Calculated properties

formula	system	method	remark	⁷¹Ga quadrupolar coupling constant C_Q [MHz]	η (EFG)
amorphous Ga2O3	Ga atom (bonded to 5 O and 1 H; to 5 O without the defect; 2.08 Å from the defect) at an O vacancy holding two H (charge 0; as two H on metals; the missing O was bonded to 3 Ga; nearest metals Ga at 1.7 Å, Ga at 1.9 Å, Ga at 2.1 Å, Ga at 2.9 Å and Ga at 3.2 Å)	DFT (r2SCAN)	such values missed their lab check; a learned potential made the glass	-10.0	0.42